DFT results

orthorhombic Y4OS3 in Cmmm, no. 65 | r2SCAN | density ρ 5.018 g/cm³ | average nearest-neighbour interatomic distance 2.595 Å | lattice parameter a 7.632 Å | lattice parameter b 10.74 Å | c lattice constant 3.778 Å | average O-site bond length (6 nearest neighbors) 2.518 Å
cubic ZrS2 (zirconium disulfide) in Fd-3m, no. 227 | HSE06 | density ρ 3.618 g/cm³ | average nearest-neighbour interatomic distance 2.564 Å | lattice parameter a 10.45 Å | average Zr-site bond length (6 nearest neighbors) 2.564 Å; vs measured: ZrS2 (hexagonal, P-3m1): density 3.87 g/cm³
tetragonal MoTi2 in P4/mmm, no. 123 | r2SCAN | density ρ 6.514 g/cm³ | average nearest-neighbour interatomic distance 2.711 Å | lattice parameter a 3.197 Å | c lattice constant 9.564 Å | average first-shell bond length around the Ti site 2.945 Å
orthorhombic VHfB2 in Amm2, no. 38 | r2SCAN | density ρ 9.496 g/cm³ | average nearest-neighbour interatomic distance 2.073 Å | lattice parameter a 3.076 Å | lattice parameter b 3.246 Å | c lattice constant 8.795 Å | average V-site bond length (6 nearest neighbors) 2.307 Å
CdSiS3 in R-3 | HSE06+D3 | density ρ 4.221 g/cm³ | average nearest-neighbour interatomic distance 2.337 Å | lattice parameter a 6.070 Å | average Cd-site bond length (3 nearest neighbors) 2.520 Å
V7W in I4/mmm | r2SCAN | density ρ 8.257 g/cm³ | average nearest-neighbour interatomic distance 2.584 Å | lattice parameter a 4.254 Å | c lattice constant 12.01 Å | average W-site bond length (8 nearest neighbors) 2.613 Å
hexagonal SnTe (tin telluride) in P63mc, no. 186 | r2SCAN+rVV10 | density ρ 6.057 g/cm³ | average nearest-neighbour interatomic distance 2.933 Å | lattice parameter a 4.283 Å | c lattice constant 17.00 Å | average Te-site bond length (3 nearest neighbors) 2.933 Å; vs measured: SnTe (rock salt, Fm-3m): density 6.44 g/cm³ (300 K)
monoclinic Sn4PbMgSe5S in Pm, no. 6 | PBEsol | density ρ 6.134 g/cm³ | average nearest-neighbour interatomic distance 2.821 Å | lattice parameter a 7.281 Å | lattice parameter b 4.155 Å | c lattice constant 10.14 Å | angle β between the conventional lattice vectors a and c 91.06 deg
HfZrZnAg in P4mm | r2SCAN | density ρ 9.635 g/cm³ | average nearest-neighbour interatomic distance 2.838 Å | lattice parameter a 3.352 Å | c lattice constant 6.792 Å | average Zn-site bond length (14 nearest neighbors) 3.051 Å
monoclinic ordered WSi0.75Ge0.25 in C2/m, no. 12 | r2SCAN | density ρ 12.44 g/cm³ | average nearest-neighbour interatomic distance 2.511 Å | lattice parameter a 11.81 Å | lattice parameter b 6.654 Å | c lattice constant 3.144 Å | angle β between the conventional lattice vectors a and c 105.4 deg
Au2InBS4 in I-4 | HSE06 | density ρ 6.780 g/cm³ | average nearest-neighbour interatomic distance 2.152 Å | lattice parameter a 5.535 Å | c lattice constant 10.36 Å | mean separation ⟨d⟩ between gold and its 4 closest neighbors 2.527 Å
cubic Y3LaP4 in Pm-3m, no. 221 | r2SCAN | density ρ 4.537 g/cm³ | average nearest-neighbour interatomic distance 2.893 Å | lattice parameter a 5.787 Å | mean separation ⟨d⟩ between lanthanum and its 6 closest neighbors 2.893 Å | mean separation ⟨d⟩ between yttrium and its 6 closest neighbors 2.893 Å
orthorhombic In3RhPd5Gd3 in Imm2, no. 44 | PBEsol | density ρ 10.65 g/cm³ | average nearest-neighbour interatomic distance 2.886 Å | lattice parameter a 4.720 Å | lattice parameter b 14.23 Å | c lattice constant 6.737 Å | mean separation ⟨d⟩ between palladium and its 8 closest neighbors 2.907 Å
rhombohedral MgSrSe2 in R3m, no. 160 | r2SCAN | density ρ 4.414 g/cm³ | average nearest-neighbour interatomic distance 2.864 Å | lattice parameter a 4.079 Å | c lattice constant 21.14 Å | average Sr-site bond length (6 nearest neighbors) 3.098 Å
ScZrGe2As2 in P4mm | PBEsol | density ρ 6.444 g/cm³ | average nearest-neighbour interatomic distance 2.684 Å | lattice parameter a 3.694 Å | c lattice constant 8.146 Å | average Sc-site bond length (9 nearest neighbors) 2.827 Å
tetragonal NiZr2As4 in P-4m2, no. 115 | r2SCAN | density ρ 7.150 g/cm³ | average nearest-neighbour interatomic distance 2.558 Å | lattice parameter a 3.805 Å | c lattice constant 8.676 Å | average Ni-site bond length (4 nearest neighbors) 2.277 Å
trigonal Ta2Nb2CN3 in P3m1, no. 156 | r2SCAN | density ρ 11.32 g/cm³ | average nearest-neighbour interatomic distance 2.227 Å | lattice parameter a 2.967 Å | c lattice constant 11.58 Å | average Ta-site bond length (6 nearest neighbors) 2.223 Å
orthorhombic ordered Ba3Sr0.5Ca1.5Mg in Imm2, no. 44 | PBEsol | density ρ 3.373 g/cm³ | average nearest-neighbour interatomic distance 3.786 Å | lattice parameter a 6.289 Å | lattice parameter b 18.89 Å | c lattice constant 8.954 Å | mean separation ⟨d⟩ between strontium and its 8 closest neighbors 3.988 Å
tetragonal KGaO2 (potassium metagallate) in I-42d, no. 122 | r2SCAN | density ρ 3.861 g/cm³ | average nearest-neighbour interatomic distance 2.065 Å | lattice parameter a 5.660 Å | c lattice constant 7.562 Å | average K-site bond length (4 nearest neighbors) 2.699 Å; vs measured: KGaO2 (Pbca): density 3.78 g/cm³
orthorhombic IrMoGeSi in Cmmm, no. 65 | r2SCAN | density ρ 11.58 g/cm³ | average nearest-neighbour interatomic distance 2.600 Å | lattice parameter a 6.029 Å | lattice parameter b 12.31 Å | c lattice constant 3.004 Å | average Mo-site bond length (13 nearest neighbors) 2.760 Å
rhombohedral ordered GaP0.4As0.4Sb0.2 in R3m, no. 160 | r2SCAN | density ρ 4.953 g/cm³ | average nearest-neighbour interatomic distance 2.420 Å | lattice parameter a 4.012 Å | c lattice constant 49.22 Å | average Ga-site bond length (4 nearest neighbors) 2.460 Å
orthorhombic ordered CdS0.75Se0.25 in Pmm2, no. 25 | r2SCAN | density ρ 4.949 g/cm³ | average nearest-neighbour interatomic distance 2.558 Å | lattice parameter a 4.201 Å | lattice parameter b 8.407 Å | c lattice constant 5.936 Å | average Cd-site bond length (4 nearest neighbors) 2.573 Å
Ba3MoS6 in C2/m | PBEsol | density ρ 4.332 g/cm³ | average nearest-neighbour interatomic distance 2.574 Å | lattice parameter a 11.87 Å | lattice parameter b 6.902 Å | c lattice constant 7.601 Å | angle β between the conventional lattice vectors a and c 120.4 deg
rhombohedral SrZrO3 (strontium zirconate) in R3c, no. 161 | PBEsol | density ρ 5.466 g/cm³ | average nearest-neighbour interatomic distance 2.171 Å | lattice parameter a 5.816 Å | c lattice constant 14.11 Å | average Sr-site bond length (6 nearest neighbors) 2.706 Å; vs measured: SrZrO3 (Pnma): density 5.52 g/cm³ (theoretical (X-ray) density, alternative report)
tetragonal HgRb2GeSe4 in I-42m, no. 121 | HSE06 | density ρ 5.132 g/cm³ | average nearest-neighbour interatomic distance 2.703 Å | lattice parameter a 8.382 Å | c lattice constant 6.999 Å | average Rb-site bond length (14 nearest neighbors) 3.769 Å
tetragonal Pt3Nb in P4/mmm, no. 123 | PBEsol | density ρ 18.25 g/cm³ | average nearest-neighbour interatomic distance 2.770 Å | lattice parameter a 2.774 Å | c lattice constant 8.020 Å | average Nb-site bond length (12 nearest neighbors) 2.771 Å
rhombohedral NbTaBa3O8 in R3m, no. 160 | r2SCAN | density ρ 5.955 g/cm³ | average nearest-neighbour interatomic distance 2.030 Å | lattice parameter a 6.068 Å | c lattice constant 21.35 Å | mean separation ⟨d⟩ between niobium and its 4 closest neighbors 1.849 Å | mean separation ⟨d⟩ between tantalum and its 4 closest neighbors 1.850 Å
cubic IrRbAgKH6 in F-43m, no. 216 | r2SCAN | density ρ 5.208 g/cm³ | average nearest-neighbour interatomic distance 1.983 Å | lattice parameter a 8.190 Å | average Ag-site bond length (12 nearest neighbors) 2.923 Å
tetragonal Co2KP2 in I4/mmm, no. 139 | r2SCAN | density ρ 4.153 g/cm³ | average nearest-neighbour interatomic distance 2.408 Å | lattice parameter a 3.636 Å | c lattice constant 13.24 Å | average K-site bond length (16 nearest neighbors) 3.517 Å
tetragonal AlZnMgCuTe4 in I-4, no. 82 | r2SCAN | density ρ 4.905 g/cm³ | average nearest-neighbour interatomic distance 2.638 Å | lattice parameter a 6.170 Å | c lattice constant 12.28 Å | mean separation ⟨d⟩ between zinc and its 4 closest neighbors 2.650 Å | mean separation ⟨d⟩ between magnesium and its 4 closest neighbors 2.776 Å
triclinic CsB3S5 in P1, no. 1 | r2SCAN | density ρ 2.522 g/cm³ | average nearest-neighbour interatomic distance 2.009 Å | lattice parameter a 5.500 Å | lattice parameter b 6.088 Å | c lattice constant 7.016 Å | average Cs-site bond length (16 nearest neighbors) 3.909 Å
cubic PtTiBa2O6 in Fm-3m, no. 225 | r2SCAN | density ρ 7.875 g/cm³ | average nearest-neighbour interatomic distance 2.156 Å | lattice parameter a 8.029 Å | average Ti-site bond length (6 nearest neighbors) 1.977 Å